First-principles data

Within rev-vdW-DF2, the CH3C adlayer on Mo/Si-terminated t-MoSi2(110) (cell cross-section 1.25 nm^2) is found to have a work function Φ at 0.8 nm⁻² of 4.33 eV, a Δq_Bader per adsorbate (mean, negative for electron gain) at 0.8 nm⁻² of -1.62 e, a work function Φ at 3.2 nm⁻² of 4.05 eV, a Δq_Bader per adsorbate (mean, negative for electron gain) at 3.2 nm⁻² of -1.65 e, a work function Φ at 5.6 nm⁻² of 4.06 eV and a Δq_Bader per adsorbate (mean, negative for electron gain) at 5.6 nm⁻² of -1.62 e.
An inhibitor layer of trimethoxy(phenyl)silane (bound by SiPh(OMe)3 → SiC9H13O3* + ½ H2) on bare Cu(111) (1.48 nm² cell, 0.7 molecules per nm²) was studied in r2SCAN+rVV10 (remark: this layer may not form), where its work function equals 3.73 eV.
atomic boron adsorbed as a layer on Mo(110) (cell cross-section 1.12 nm^2) was studied in rev-vdW-DF2, where its work function Φ at 0.9 nm⁻² equals 4.99 eV, its Δq_Bader per adsorbate (mean, negative for electron gain) at 0.9 nm⁻² equals -0.70 e, its work function Φ at 5.3 nm⁻² equals 5.24 eV, its Δq_Bader per adsorbate (mean, negative for electron gain) at 5.3 nm⁻² equals -0.39 e, its work function Φ at 10.7 nm⁻² equals 4.85 eV and its Δq_Bader per adsorbate (mean, negative for electron gain) at 10.7 nm⁻² equals -0.28 e.
A free-standing [100] NW (diameter 0.84 nm) of cubic rhodium silicide (space group P213) (20 atoms per unit cell, composition Rh10Si10) was studied in PBEsol on rescaled r2SCAN geometries (remark: this method missed its lab check on elements' work functions), where its work function equals 4.71 eV.